Calculated properties

We ran a calculation of effective masses (r2SCAN on HSE06's structure, without spin-orbit coupling) on Ca2CeO4 (Pbam) (remark: or more) and found that its m*e along the heaviest axis is 50 m₀.
We ran r2SCAN+rVV10 on SrV2O5 (Pmmn) (remark: or more) and found that its m*e along the heaviest axis is 50 m₀ and its highest hole effective mass in any crystal direction is 50 m₀.
We ran a calculation of effective masses (r2SCAN on HSE06's structure, without spin-orbit coupling) on La3BeScS7 (P63) (remark: or more) and found that its m*e along the heaviest axis is 50 m₀.
When Ba₃Y₂O₆ (I4/mmm, No. 139) is calculated with r²SCAN (remark: or more), the m*e along the heaviest axis is 50 m₀ and the highest hole effective mass in any crystal direction is 50 m₀.